ordered Mg$_{0.25}$Cd$_{0.5}$Zn$_{0.25}$O (Pm), neutral Cd monovacancy (V$_\text{Cd}$) (site 2 of 2), 32-site supercell, all Δμ = 0 relative to the elemental phases | DFT (PBE) (remark: doubtful: it includes the strain energy of another functional's geometry) | E$_{f}$: 4.17 eV
MoSeS (molybdenum sulfide selenide) (P-3m1), neutral S-on-Mo antisite defect (S$_\text{Mo}$) (next to 6 Se), 36-site supercell, all Δμ = 0 relative to the elemental phases | MACE-MPA-0+D3(BJ) (machine-learned potential) | E$_{f}$: 4.10 eV
Na$_{2}$PtO$_{2}$ (sodium platinum oxide) (Immm), neutral Na-on-Pt antisite defect (Na$_\text{Pt}$), (001) biaxial strain ε = -1.2%, 35-atom cell, relative to the pure elements | DFT (PBE) | E$_{f}$: -0.76 eV
Mg$_{6}$SiGe$_{2}$ (Immm), neutral H interstitial (H$_\text{i}$), 36-site supercell, all Δμ = 0 relative to the elemental phases | PET-OMat-S (machine-learned potential) | E$_{f}$: 0.92 eV
alpha-titanium (P6$_{3}$/mmc), neutral H interstitial (H$_\text{i}$), (0001) biaxial strain ε = +2.4%, 36-atom cell, relative to the pure elements | DFT (PBE) | E$_{f}$: -0.45 eV
Na$_{3}$Cl$_{2}$Br (P-6m2), neutral Cl-on-Br antisite defect (Cl$_\text{Br}$), 24-site supercell, all Δμ = 0 relative to the elemental phases | MACE-MPA-0 (machine-learned potential) | E$_{f}$: -0.41 eV
beta-Y2Si2O7 (C2/m), neutral O vacancy (site 1 of 3), 33-atom cell, from the pure elements | DFT (PBEsol) | E$_{f}$: 6.14 eV
D023 ZrAl3 (I4/mmm), neutral Al vacancy (site 1 of 3), 40-atom cell, Al-rich | DFT (PBEsol) | E$_{f}$: 2.07 eV
CuAl2 (Cmmm), neutral Cu vacancy, 36-atom cell, Cu-rich | DFT (PBEsol) | E$_{f}$: 0.82 eV
Al2PSb (R3m), neutral P vacancy, 28-atom cell, from the pure elements | DFT (PBE) (remark: doubtful) | E$_{f}$: 3.39 eV
ordered Cu$_{2}$Sb$_{0.5}$As$_{0.5}$ (P4mm), neutral Cu-on-As antisite defect (Cu$_\text{As}$), 24-site supercell, all Δμ = 0 relative to the elemental phases | AM05 (remark: doubtful: it includes the strain energy of another functional's geometry) | E$_{f}$: 0.95 eV
ordered Ge$_{2.5}$Si$_{0.5}$N$_{4}$ (R-3m), neutral N monovacancy (V$_\text{N}$) (next to 4 Ge), 28-site supercell, all Δμ = 0 relative to the elemental phases | SevenNet-l3i5 (machine-learned potential) | E$_{f}$: 2.00 eV
TiMoS$_{4}$ (titanium molybdenum sulfide) (P-6m2), neutral native Ti interstitial (Ti$_\text{i}$), 24-site supercell, all Δμ = 0 relative to the elemental phases | PBE+D3(BJ) | E$_{f}$: -2.37 eV
KZnLaH$_{6}$ (potassium zinc lanthanum hydride) (P3m1), neutral K monovacancy (V$_\text{K}$), 54-site supercell, all Δμ = 0 relative to the elemental phases | r2SCAN meta-GGA | E$_{f}$: 2.42 eV
K3Na3B2S6 (P-1), neutral Na vacancy (8-fold site), 28-atom cell, from the pure elements | PET-OMat-S (machine-learned potential) | E$_{f}$: 2.24 eV
Cu6PtGa (P4/mmm), neutral Pt vacancy, 32-atom cell, from the pure elements | MACE-MPA-0 (machine-learned potential) | E$_{f}$: 1.68 eV